{"compound": "Au6Cu7(10-11) surface", "space_group": "R-3m", "system": "12.6-Å-thick slab", "method": "HSE06", "remark": "doubtful", "density of states N(E) averaged over approximately EF ± 0.2 eV [states/eV per atom]": 0.251}
{"compound": "ScTiCo8Au2", "space_group": "P-4m2", "method": "OFR2", "remark": "doubtful", "density of states N(E) averaged over approximately EF ± 0.4 eV [states/eV per atom]": 1.103, "spin polarisation near the Fermi level [%]": -66.06, "largest on-site spin moment [μ_B]": 1.562}